Simulation summary

CsGdS2 in P6_3/mmc, no. 194 / r2SCAN / largest spin moment on one atom: 6.768 μB
MnAu2 in C2/m, no. 12 / r2SCAN / volume: 16.9 Å³/atom
ScTa6Nb2 in P-3m1, no. 164, +1% axial strain in the [11-20] direction / r2SCAN / density of states within about 0.2 eV of the Fermi level: 1.130 states/eV per atom / energy relative to the unstrained cell: 0.624 meV/atom / uniaxial stress, positive in tension: 1.246 GPa
Cd4SnSe2Te3 in Imm2 / r2SCAN / density: 6.880 g/cm³ / mean distance to the nearest neighbour: 2.940 Å / lattice constant a: 4.237 Å / lattice constant b: 5.977 Å / lattice constant c: 21.14 Å / mean distance from the Cd site to its 6 nearest neighbours: 2.990 Å